Calculated properties

Formula, System, Theory, Remark, "Film thickness from the topmost atom of the uncoated substrate to the topmost atom of the monolayer, ignoring hydrogen [Å]"
uncovered (10-10) surface of hexagonal wurtzite-type ZnO, "ordered monolayer of the carboxylic acid C8H8O2 (R-COOH → RCOO* + H*, R = benzyl, H* on a surface anion), 1-molecule cell, 2.98 molecules/nm²", rev-vdW-DF2, this kind of calculation missed its lab check, 6.1
bare GaN(10-10), "ordered monolayer of the carboxylic acid C13H26O2 (R-COOH → RCOO* + H*, R = dodecyl, H* on a surface anion), 3.04 molecules per nm², 1 per cell", rev-vdW-DF2, this kind of calculation missed its lab check, 10.6
bare Ru(0001), "ordered monolayer of the sulfonic acid C10H5F17O3S (R-SO3H → RSO3* + ½ H2, R = 1H,1H,2H,2H-perfluorodecyl), 2.27 molecules per nm², 1 per cell", rev-vdW-DF2, this kind of calculation missed its lab check, 12.1
bare Ir(111) substrate, "ordered monolayer of the thiol C12H23F3S (R-SH → RS* + ½ H2, R = 12,12,12-trifluorododecyl), 1-molecule cell, 3.93 molecules/nm²", rev-vdW-DF2, this kind of calculation missed its lab check, 13.8
"α-Al2O3(0001) (hydroxylated, 15.3 μ-OH/nm²)", "ordered monolayer of the aminosilane C16H34F3NSi (O-H* + R-SiMe2(NMe2) → O-SiMe2R* + HNMe2, R = 12,12,12-trifluorododecyl), 2-molecule cell, 2.56 molecules/nm²", rev-vdW-DF2, this kind of calculation missed its lab check, 11.7
clean rutile TiO2(110), "ordered monolayer of the carboxylic acid C7H6O2 (R-COOH → RCOO* + H*, R = phenyl, H* on a surface anion), 2-molecule cell, 5.23 molecules/nm²", rev-vdW-DF2, "this kind of calculation missed its lab check; sensitive to the slab's thickness; not every molecule is bonded to the surface; protons moved, so the layer isn't quite the equation's product", 6.4
bare AlN(10-10) surface, "ordered monolayer of the thiol C6H5F9S (R-SH → RS* + H*, R = 1H,1H,2H,2H-perfluorohexyl, H* on a surface anion), 1-molecule cell, 3.24 molecules/nm²", rev-vdW-DF2, this kind of calculation missed its lab check, 8.9
bare Rh(111) substrate, "ordered monolayer of the phosphonic acid C11H25O3P (R-PO(OH)2 → RPO3H* + ½ H2, R = undecyl), 1-molecule cell, 3.22 molecules/nm²", rev-vdW-DF2, this kind of calculation missed its lab check, 12.1
bare hexagonal La2O3(0001), "ordered monolayer of the sulfonic acid C8H18O3S (R-SO3H → RSO3* + H*, R = octyl, H* on a surface anion), 2-molecule cell, 2.99 molecules/nm²", rev-vdW-DF2, this kind of calculation missed its lab check; includes a rearrangement of the surface, 7.9
bare Ni(111) substrate, "ordered monolayer of the carboxylic acid C13H10O2 (R-COOH → RCOO* + ½ H2, R = biphenyl-4-yl), 2-molecule cell, 4.81 molecules/nm²", rev-vdW-DF2, this kind of calculation missed its lab check, 11.2
bare Al(111) substrate, "ordered monolayer of the sulfonic acid C18H38O3S (R-SO3H → RSO3* + ½ H2, R = octadecyl), 1-molecule cell, 3.63 molecules/nm²", rev-vdW-DF2, this kind of calculation missed its lab check, 18.5
bare Cu(100) substrate, "ordered monolayer of the thiol C7H8S (R-SH → RS* + ½ H2, R = benzyl), 2-molecule cell, 5.26 molecules/nm²", rev-vdW-DF2, this kind of calculation missed its lab check; without the metal adatoms that real thiolates bind, 7.2
bare MgO(100) surface, "ordered monolayer of the thiol C10H5F17S (R-SH → RS* + H*, R = 1H,1H,2H,2H-perfluorodecyl, H* on a surface anion), 2-molecule cell, 3.79 molecules/nm²", rev-vdW-DF2, "this kind of calculation missed its lab check; protons moved, so the layer isn't quite the equation's product", 15.1
bare Re(0001), "ordered monolayer of the amine C4H11N (R-NH2 → RNH2*, R = butyl), 5.08 molecules per nm², 1 per cell", rev-vdW-DF2, this kind of calculation missed its lab check, 6.9
bare Ag(111) substrate, "ordered monolayer of the thiol C6HF5S (R-SH → RS* + ½ H2, R = pentafluorophenyl), 2-molecule cell, 3.47 molecules/nm²", rev-vdW-DF2, this kind of calculation missed its lab check; without the metal adatoms that real thiolates bind, 6.6
bare RuO2(110), "ordered monolayer of the carboxylic acid C9H18O2 (R-COOH → RCOO* + H*, R = octyl, H* on a surface anion), 5.1 molecules per nm², 2 per cell", rev-vdW-DF2, "this kind of calculation missed its lab check; r2SCAN+rVV10's magnetism here may be an artefact; not every molecule is bonded to the surface; protons moved, so the layer isn't quite the equation's product; without spin, though the layer may be magnetic", 11.2
clean rutile SnO2(110), "ordered monolayer of the amine C12H27N (R-NH2 → RNH2*, R = dodecyl), 1-molecule cell, 2.33 molecules/nm²", rev-vdW-DF2, this kind of calculation missed its lab check; sensitive to the slab's thickness, 6.9
"bare tetragonal SrTiO3(001), TiO2-ended", "ordered monolayer of the phosphonic acid C18H39O3P (R-PO(OH)2 → RPO3H* + H*, R = octadecyl, H* on a surface anion), 3-molecule cell, 4.95 molecules/nm²", rev-vdW-DF2, this kind of calculation missed its lab check, 23.0
bare Co(0001) substrate, "ordered monolayer of the phosphonic acid C18H39O3P (R-PO(OH)2 → RPO3H* + ½ H2, R = octadecyl), 1-molecule cell, 4.76 molecules/nm²", rev-vdW-DF2, this kind of calculation missed its lab check, 22.8
bare Ti(0001) substrate, "ordered monolayer of the phosphonic acid C10H6F17O3P (R-PO(OH)2 → RPO3H* + ½ H2, R = 1H,1H,2H,2H-perfluorodecyl), 1-molecule cell, 2.69 molecules/nm²", rev-vdW-DF2, "this kind of calculation missed its lab check; r2SCAN+rVV10's magnetism here may be an artefact; a packing that reacted further is lower, so the layer may not last; without spin, though the layer may be magnetic", 12.2
bare Pt(111), "ordered monolayer of the phosphonic acid C12H11O3P (R-PO(OH)2 → RPO3H* + ½ H2, R = biphenyl-4-yl), 5 molecules per nm², 2 per cell", rev-vdW-DF2, this kind of calculation missed its lab check; includes a rearrangement of the surface, 11.7
"bare CoSi2(111), ending in a Si-Co-Si trilayer", "ordered monolayer of the carboxylic acid C5H10O2 (R-COOH → RCOO* + ½ H2, R = butyl), 2-molecule cell, 4.1 molecules/nm²", rev-vdW-DF2, this kind of calculation missed its lab check, 6.1
(2×1)-reconstructed Ge(100) surface with each dimer atom capped by a single H, "ordered monolayer of the alkene C8H3F5 (Ge-H* + R-CH=CH2 → Ge-CH2CH2R*, R = pentafluorophenyl), 2-molecule cell, 3.13 molecules/nm²", rev-vdW-DF2, this kind of calculation missed its lab check, 7.2
bare NiAl(110), "ordered monolayer of the phosphonic acid C6H2F5O3P (R-PO(OH)2 → RPO3H* + ½ H2, R = pentafluorophenyl), 2.89 molecules per nm², 1 per cell", rev-vdW-DF2, this kind of calculation missed its lab check, 7.4